DFT results

the initial complex formed between Nb(CH3O)3F2 and CH3OH in the gas phase before protolytic cleavage to Nb(CH3O)4F and HF (multiplicity: singlet) was studied in ωB97M-V//ωB97X-D3(BJ) (remark: not checked against measurements), where its enthalpy at 298 K relative to the separated reactants equals -67.1 kJ/mol.
Within PW6B95-D3(BJ)//ωB97X-D3(BJ), the reactant complex of the gas-phase abstraction Mo(PhEt)2 + CH3 → Mo(cyclo[C(CH2CH2)CHCHCHCHCH])(PhEt) + CH4 (doublet; PhEt: ethylbenzene) (remark: not checked against measurements) is found to have an enthalpy at 298 K relative to the separated reactants of -6.3 kJ/mol.
the reactant complex of the gas-phase oxidative addition CuCp + HI → CuHCpI (multiplicity: singlet) was studied in r2SCAN-D4//ωB97X-D3(BJ) (remark: not checked against measurements), where its enthalpy at 298 K relative to the separated reactants equals -112.2 kJ/mol.
Within ωB97M-V//ωB97X-D3(BJ), the product complex of the gas-phase ligand exchange Ti(CH3CH(CH3)O)4 + Al(CH3)3 → Ti(CH3CH(CH3)O)3(CH3) + Al(CH3CH(CH3)O)(CH3)2 (singlet) (remark: not checked against measurements) is found to have an enthalpy at 298 K relative to the separated reactants of -176.9 kJ/mol.